First-principles data

anti-CdI2-type Ag2F, geometry optimized at the r²SCAN level
functional: LAK + Boltzmann transport with a constant mean free path
remark: the same calculation in r2SCAN missed its lab check; so anisotropic that a polycrystal's value can lie far from the mean
effective carrier density derived from the magnitude of the averaged Hall coefficient at 295 K: 3.21 ×10²² cm⁻³
295 K Hall mobility per nm of MFP: 0.821 cm2/V·s

monoclinic BaSb2 [P21/m, no. 11], r2SCAN-optimized geometry with lattice parameters b < a < c
functional: r2SCAN + Boltzmann transport with a constant mean free path
remark: this method missed its lab check; without dispersion, so weakly bound layers or chains may lie too far apart; its Fermi surface is small, so slight doping could change this greatly
effective carrier density derived from the magnitude of the averaged Hall coefficient at 295 K: 0.0322 ×10²² cm⁻³
295 K Hall mobility per nm of MFP: 6.87 cm2/V·s

hexagonal BaS3Ti [P63/mmc, no. 194], geometry optimized at the r²SCAN level
functional: r2SCAN + Boltzmann transport with a constant mean free path
remark: this method missed its lab check; its Fermi surface is small, so slight doping could change this greatly; it has a gap, or nearly one, in some functional, so may be no metal; may not be converged; the bands' parts of the mean Hall coefficient nearly cancel, so unequal scattering could change even its sign
effective carrier density derived from the magnitude of the averaged Hall coefficient at 295 K: 0.447 ×10²² cm⁻³
295 K Hall mobility per nm of MFP: 0.333 cm2/V·s

hexagonal HfRhSn [P-62m, no. 189], geometry optimized at the r²SCAN level
functional: r2SCAN + Boltzmann transport with a constant mean free path
remark: this method missed its lab check; so anisotropic that a polycrystal's value can lie far from the mean; numerically unsure, as it hardly conducts in one direction
effective carrier density derived from the magnitude of the averaged Hall coefficient at 295 K: 0.134 ×10²² cm⁻³

Heusler Ni2ScSn, geometry optimized at the r²SCAN level
functional: HSE06 + Boltzmann transport with a constant mean free path
remark: the same calculation in r2SCAN missed its lab check
effective carrier density derived from the magnitude of the averaged Hall coefficient at 295 K: 1.76 ×10²² cm⁻³
295 K Hall mobility per nm of MFP: 2.75 cm2/V·s

orthorhombic LuPt2Si [Pnma, no. 62], r2SCAN-relaxed structure, c < b < a
functional: LAK + Boltzmann transport with a constant mean free path
remark: the same calculation in r2SCAN missed its lab check
effective carrier density derived from the magnitude of the averaged Hall coefficient at 295 K: 1.94 ×10²² cm⁻³
295 K Hall mobility per nm of MFP: 1.46 cm2/V·s

hexagonal BLaPt2 [P6222, no. 180], geometry optimized at the r²SCAN level
functional: r2SCAN with spin–orbit coupling + Boltzmann transport with a constant mean free path
remark: the same calculation in r2SCAN missed its lab check
effective carrier density derived from the magnitude of the averaged Hall coefficient at 295 K: 1.13 ×10²² cm⁻³
295 K Hall mobility per nm of MFP: 1.65 cm2/V·s

hexagonal As2NiZr2 [P63/mmc, no. 194], geometry optimized at the r²SCAN level
functional: LAK + Boltzmann transport with a constant mean free path
remark: the same calculation in r2SCAN missed its lab check
effective carrier density derived from the magnitude of the averaged Hall coefficient at 295 K: 0.236 ×10²² cm⁻³
295 K Hall mobility per nm of MFP: 5.84 cm2/V·s

LaPdIn2 [Cmcm], r2SCAN structure, axes a < c < b
functional: r2SCAN with spin–orbit coupling + Boltzmann transport with a constant mean free path
remark: the same calculation in r2SCAN missed its lab check
effective carrier density derived from the magnitude of the averaged Hall coefficient at 295 K: 3.91 ×10²² cm⁻³
295 K Hall mobility per nm of MFP: 0.876 cm2/V·s

orthorhombic CaRhSn2 [Cmcm, no. 63], DFT-r2SCAN optimised structure, a0 < c0 < b0
functional: r2SCAN + Boltzmann transport with a constant mean free path
remark: this method missed its lab check
effective carrier density derived from the magnitude of the averaged Hall coefficient at 295 K: 2.44 ×10²² cm⁻³
295 K Hall mobility per nm of MFP: 1.35 cm2/V·s

hexagonal LaPd5 [P6/mmm, no. 191], geometry optimized at the r²SCAN level
functional: LAK + Boltzmann transport with a constant mean free path
remark: the same calculation in r2SCAN missed its lab check
effective carrier density derived from the magnitude of the averaged Hall coefficient at 295 K: 2.98 ×10²² cm⁻³
295 K Hall mobility per nm of MFP: 1.74 cm2/V·s

HfGeTe [P4/nmm], r2SCAN structure
functional: HSE06 + Boltzmann transport with a constant mean free path
remark: the same calculation in r2SCAN missed its lab check; so anisotropic that a polycrystal's value can lie far from the mean
effective carrier density derived from the magnitude of the averaged Hall coefficient at 295 K: 0.696 ×10²² cm⁻³
295 K Hall mobility per nm of MFP: 2.94 cm2/V·s

Pd2As [Cmc21], r2SCAN structure, axes a < c < b
functional: r2SCAN + Boltzmann transport with a constant mean free path
remark: this method missed its lab check; the bands' parts of the mean Hall coefficient nearly cancel, so unequal scattering could change even its sign
effective carrier density derived from the magnitude of the averaged Hall coefficient at 295 K: 2.99 ×10²² cm⁻³
295 K Hall mobility per nm of MFP: 0.823 cm2/V·s

Rh2Sb [Pnma], r2SCAN structure, axes b < a < c
functional: HSE06 + Boltzmann transport with a constant mean free path
remark: the same calculation in r2SCAN missed its lab check
effective carrier density derived from the magnitude of the averaged Hall coefficient at 295 K: 1.28 ×10²² cm⁻³
295 K Hall mobility per nm of MFP: 2.03 cm2/V·s

orthorhombic LaPdSn2 [Cmcm, no. 63], DFT-r2SCAN optimised structure, a0 < c0 < b0
functional: LAK + Boltzmann transport with a constant mean free path
remark: the same calculation in r2SCAN missed its lab check; so anisotropic that a polycrystal's value can lie far from the mean
effective carrier density derived from the magnitude of the averaged Hall coefficient at 295 K: 1.94 ×10²² cm⁻³
295 K Hall mobility per nm of MFP: 1.68 cm2/V·s

orthorhombic NbNiTe5 [Cmcm, no. 63], r2SCAN-relaxed structure, a < b < c
functional: r2SCAN + Boltzmann transport with a constant mean free path
remark: this method missed its lab check; without dispersion, so weakly bound layers or chains may lie too far apart; so anisotropic that a polycrystal's value can lie far from the mean
effective carrier density derived from the magnitude of the averaged Hall coefficient at 295 K: 0.687 ×10²² cm⁻³
295 K Hall mobility per nm of MFP: 2.45 cm2/V·s

cubic Ga12PdY4 [Im-3m, no. 229], geometry optimized at the r²SCAN level
functional: PBEsol + Boltzmann transport with a constant mean free path
remark: the same calculation in r2SCAN missed its lab check
effective carrier density derived from the magnitude of the averaged Hall coefficient at 295 K: 0.696 ×10²² cm⁻³
295 K Hall mobility per nm of MFP: 3.36 cm2/V·s

tetragonal BaSi2Zn2 [I4/mmm, no. 139], geometry optimized at the r²SCAN level
functional: r2SCAN with spin–orbit coupling + Boltzmann transport with a constant mean free path
remark: the same calculation in r2SCAN missed its lab check
effective carrier density derived from the magnitude of the averaged Hall coefficient at 295 K: 0.958 ×10²² cm⁻³
295 K Hall mobility per nm of MFP: 2.26 cm2/V·s

monoclinic Ta2Te3 [C2/m, no. 12], r²SCAN geometry, b < c < a setting
functional: r2SCAN + Boltzmann transport with a constant mean free path
remark: this method missed its lab check; without dispersion, so weakly bound layers or chains may lie too far apart; so anisotropic that a polycrystal's value can lie far from the mean
effective carrier density derived from the magnitude of the averaged Hall coefficient at 295 K: 0.521 ×10²² cm⁻³
295 K Hall mobility per nm of MFP: 2.09 cm2/V·s

orthorhombic AgCa2Pd2 [Immm, no. 71], r2SCAN-relaxed structure, a < b < c
functional: r2SCAN + Boltzmann transport with a constant mean free path
remark: this method missed its lab check
effective carrier density derived from the magnitude of the averaged Hall coefficient at 295 K: 1.96 ×10²² cm⁻³
295 K Hall mobility per nm of MFP: 1.84 cm2/V·s

C11b MoSi2, geometry optimized at the r²SCAN level
functional: PBEsol + Boltzmann transport with a constant mean free path
remark: the same calculation in r2SCAN missed its lab check
effective carrier density derived from the magnitude of the averaged Hall coefficient at 295 K: 1.35 ×10²² cm⁻³
295 K Hall mobility per nm of MFP: 0.872 cm2/V·s

tetragonal KP2Rh2 [I4/mmm, no. 139], geometry optimized at the r²SCAN level
functional: PBEsol + Boltzmann transport with a constant mean free path
remark: the same calculation in r2SCAN missed its lab check; so anisotropic that a polycrystal's value can lie far from the mean
effective carrier density derived from the magnitude of the averaged Hall coefficient at 295 K: 0.855 ×10²² cm⁻³
295 K Hall mobility per nm of MFP: 3.06 cm2/V·s

hexagonal HfReSi [P-62m, no. 189], geometry optimized at the r²SCAN level
functional: r2SCAN + Boltzmann transport with a constant mean free path
remark: this method missed its lab check; so anisotropic that a polycrystal's value can lie far from the mean
effective carrier density derived from the magnitude of the averaged Hall coefficient at 295 K: 0.343 ×10²² cm⁻³
295 K Hall mobility per nm of MFP: 5.02 cm2/V·s

CsCl-type HgLu, geometry optimized at the r²SCAN level
functional: PBEsol + Boltzmann transport with a constant mean free path
remark: the same calculation in r2SCAN missed its lab check
effective carrier density derived from the magnitude of the averaged Hall coefficient at 295 K: 5.81 ×10²² cm⁻³
295 K Hall mobility per nm of MFP: 0.895 cm2/V·s